- GaAlBAs3 (P3m1), +1.6% biaxial strain in the (0001) plane: SevenNet-0 (machine-learned potential) strain energy E_s 4.047 meV per atom, ⟨σ_∥⟩ (tension positive) 1.987 GPa
- WMoC (I-4m2), -1.6% uniaxial strain parallel to [110]: SevenNet-l3i5 (machine-learned potential) strain energy E_s 1.832 meV per atom, longitudinal stress in uniaxial tension (+) or compression (−) -2.955 GPa